{"formula": "InGa2BP4", "sg": "R3m", "case": "lattice fixed to that of InGa2BAs4", "xc": "HSE", "theoretical energy band gap [eV]": 0.7}
{"formula": "KLi3S2", "sg": "R-3m", "xc": "HSE", "theoretical energy band gap [eV]": 4.5}
{"formula": "alpha-zinc pyrovanadate", "case": "pressure: 1.5 GPa", "xc": "M06-SX", "theoretical energy band gap [eV]": 4.5}
{"formula": "Sr2NaAuO4", "sg": "P4/mmm", "xc": "MS-PBEl", "theoretical energy band gap [eV]": 1.9}